First-principles data

Calculations on substitutional Al on the Ti site (AlTi) in ordered Zr0.5Ti0.5Se0.5Te1.5 [Pm] (site fraction 1/4) with LDA yield a D(E) averaged from about 0.4 eV below to about 0.4 eV above E_F of 0.379 states/eV per atom.